{"compound": "a single Co adatom on Cu(100) with Sn in a quarter of its top layer", "method": "PBEsol", "remark": "not checked against measurements; the adatom is metastable, as it's lower once it enters or rearranges the surface; the added element's arrangement is assumed", "hopping barrier along the easiest diffusion direction [eV]": 0.645, "surface exchange barrier [eV]": 0.287}
{"compound": "isolated Au adatom on 2 ML of pseudomorphic Au on Ru(0001)", "method": "PBEsol", "remark": "not checked against measurements; the adatom is metastable, as it's lower once it enters or rearranges the surface; the added element's arrangement is assumed", "hopping barrier along the easiest diffusion direction [eV]": 0.057}
{"compound": "a single Mo adatom on W(110) with Ge in a quarter of its top layer", "method": "r²SCAN+rVV10", "remark": "not checked against measurements; the adatom is metastable, as it's lower once it enters or rearranges the surface; the added element's arrangement is assumed", "hopping barrier along the easiest diffusion direction [eV]": 0.869, "surface exchange barrier [eV]": 0.285}
{"compound": "a single Cu adatom on Co(0001) with Ru in a quarter of its top layer", "method": "RPBE", "remark": "not checked against measurements; the added element's arrangement is assumed", "hopping barrier along the easiest diffusion direction [eV]": 0.132}
{"compound": "lone Ag adatom on a single pseudomorphic Ag layer supported on Mo(110)", "method": "r²SCAN+rVV10", "remark": "not checked against measurements; the clean slab's structure differs between functionals; the added element's arrangement is assumed", "hopping barrier along the easiest diffusion direction [eV]": 0.219}
{"compound": "Pt adatom on Ag(111)", "method": "RPBE", "remark": "the same calculation in r2SCAN+rVV10 missed its lab check on barriers", "hopping barrier along the easiest diffusion direction [eV]": 0.044}
{"compound": "isolated Mo adatom on Rh(111) covered with 0.25 ML of Cl", "method": "r²SCAN+rVV10", "remark": "not checked against measurements; the adatom is metastable, as it's lower once it enters or rearranges the surface; it may sink or react before it hops; it has partly or wholly broken a bond of the surface; the slab's magnetism may be an artefact; the added element's arrangement is assumed", "hopping barrier along the easiest diffusion direction [eV]": 0.781}
{"compound": "single H atom adsorbed on clean TiN(100)", "method": "RPBE", "remark": "the same calculation in r2SCAN+rVV10 missed its lab check on barriers; the program warned about an electronic state", "hopping barrier along the easiest diffusion direction [eV]": 0.561}